Computed values

At the DD-PBE0 on HSE06 geometries level, a defect pair of a N-for-O substitution and a N-for-O substitution (NO–NO) in ferroelectric orthorhombic hafnium dioxide (charge +3, spin 1/2, on the O site with 3 Hf at a mean 2.10 Å and the O site with 4 Hf at a mean 2.18 Å, about C1 symmetry, nucleus: O with 4 Hf at 2.14 to 2.28 Å, 4.39 Å from the atom with the most spin) (remark: the electron may be partly the host's own) shows an isotropic ¹⁷O HFCC of -2.83 MHz, an A_dip(¹⁷O) (A∥ = A_iso + 2A_dip) of -1.32 MHz and a Voronoi atomic spin population ρ of 0.007 electrons.
According to DD-PBE0 on HSE06 geometries, a Ru-for-Al substitution (RuAl) in α-aluminium oxide (charge +1, spin 1, about C1 symmetry, nucleus: O with 3 Al at 1.88 to 2.05 Å and 1 Ru at 1.99 Å, 1.99 Å from the atom with the most spin) has an isotropic ¹⁷O HFCC of -1.65 MHz, an A_dip(¹⁷O) (A∥ = A_iso + 2A_dip) of -3.68 MHz, a ¹⁷O quadrupole coupling constant of 3.56 MHz and a Voronoi atomic spin population ρ of 0.029 electrons.
At the hybrid DFT (HSE06) level, N on O's site next to N on O's site in monoclinic ZrO2 (space group P21/c) (charge -1, spin 1/2, on the O site with 4 Zr at a mean 2.21 Å and the O site with 4 Zr at a mean 2.21 Å, about Ci symmetry, nucleus: O with 4 Zr at 2.15 to 2.26 Å, 2.73 Å from the atom with the most spin, mean of 2 alike) (remark: this charge is never the stable one) shows an isotropic ¹⁷O HFCC of -0.90 MHz, an A_dip(¹⁷O) (A∥ = A_iso + 2A_dip) of -1.14 MHz, a ¹⁷O quadrupole coupling constant of -0.73 MHz, a η_Q of 0.63, a Voronoi atomic spin population ρ of 0.004 electrons and a l = 1 component of the spin population in the atom's PAW sphere of 0.005 electrons.
At the DD-PBE0 on HSE06 geometries level, a defect pair of a W-for-Hf substitution and a Si-for-Hf substitution (WHf–SiHf) in ordered Hf0.5Zr0.5O2 (space group Pc, #7) (polar orthorhombic phase, Hf and Zr in alternate (001) planes, charge 0, spin 1, about C1 symmetry, nucleus: O with 1 W at 2.08 Å, 2 Zr at 2.15 to 2.23 Å and 1 Hf at 2.24 Å, 2.08 Å from the atom with the most spin) shows an isotropic ¹⁷O HFCC of 1.48 MHz, an A_dip(¹⁷O) (A∥ = A_iso + 2A_dip) of 1.96 MHz and a Voronoi atomic spin population ρ of 0.065 electrons.